Computed values

one C-for-Sc substitution 2.6 Å deep in ScSi(010) with Sc termination, axes c < a < b, C relaxes off the site by rev-vdW-DF2 (remark: run without spin, though it may be magnetic; metastable, as the impurity lies lower away from the site) => height of C relative to the top atomic plane of the clean surface -2.36 Å, off-centre displacement of the carbon atom 1.80 Å, r(C–nearest Si) 1.88 Å, r(C–nearest Sc) 2.14 Å, C Bader charge -2.11 e, maximum host-atom displacement 0.25 Å
LaRh₂B₂C (I4/mmm), r2SCAN-optimized geometry by PBEsol + Boltzmann transport with a constant relaxation time (remark: the same calculation in r2SCAN missed its lab check on Hall coefficients for a constant mean free path) => ordinary low-field Hall coefficient R_H for B ∥ a at 295 K (negative for electrons) 0.807 ×10⁻¹⁰ m³/C, low-field ordinary Hall coefficient R_H at 295 K for B ∥ c 1.36 ×10⁻¹⁰ m³/C, direction-averaged ordinary low-field Hall coefficient R_H at 295 K (negative for electrons) 0.993 ×10⁻¹⁰ m³/C
H₂S on non-crystalline HfO₂ with 6.7 F per nm², molecularly adsorbed at 0.84 per nm² by r2SCAN+rVV10 (remark: not checked against measurements; one small patch, and a learned potential made the glass; the surface is metastable, as it has a lower form) => adsorption energy (negative if bound) -0.89 eV
underdense amorphous InGaZnO₄ of density 5.24 g/cm³, Zn atom (bonded to 4 O; 4.00 Å from the defect) at an O vacancy (charge 0; the missing O was bonded to 1 In, 1 Ga and 1 Zn; nearest metals Zn at 1.6 Å, Ga at 1.8 Å, In at 2.5 Å, Zn at 2.6 Å and In at 3.1 Å) by LAK on r2SCAN geometries (remark: such values missed their lab check; a learned potential made the glass; the sign means little, as η is near 1) => ⁶⁷Zn quadrupolar coupling constant C_Q -23.2 MHz